Calculated properties

When MgPdGa (I4mm) is calculated with DFT-PBEsol, the E_f is -0.6 eV atom⁻¹.

We ran DFT-PBEsol on Rh2Pt2Cu3 (C2/m) (same cell size and shape as Co2Pt2Cu3) and found that its density of states within about 0.2 eV of the Fermi energy is 0.982 states/eV per atom.

We ran DFT-HSE06 on CdMgSSe (R3m) and found that its calculated min. direct gap is 2.207 eV.

We ran DFT-r2SCAN on Ti4VIn3 (I4/mmm) (+2% uniaxial deformation along [100]) and found that its calculated electronic band gap is 0.0 eV.